Calculations on the PtS2/Ga2S3 heterobilayer with polar α-In2Se3-type Ga2S3 (1×1 on 1×1 unit cells, polar layer strained to match, value with its dipole toward PtS2 minus value with it pointing away) with HSE06 on r²SCAN+rVV10 geometries (remark: not checked against measurements) yield a change in the conduction band offset (PtS2's edge minus the polar layer's) of -1.663 eV and a change in the mean electrostatic potential at PtS2's atoms relative to the polar layer's of 1.680 V.
With rev-vdW-DF2 with spin-orbit coupling, we obtain for the PtSe2/Ga2Se3 heterobilayer with polar α-In2Se3-type Ga2Se3 (1×1 on 1×1 unit cells, polar layer strained to match, value with its dipole toward PtSe2 minus value with it pointing away) (remark: not checked against measurements) a change in the conduction band offset (PtSe2's edge minus the polar layer's) of -0.930 eV and a change in the mean electrostatic potential at PtSe2's atoms relative to the polar layer's of 0.989 V.